Calculated properties

At the phonons at Γ and the response to a field (r2SCAN) level, Be2AsN3 [Imm2] (temperature: 300, bands: hse06, carriers: holes, doping: 19) shows a DC dielectric constant specified in the AMSET settings of 9.0 and an effective energy of the polar optical phonons of 104 meV.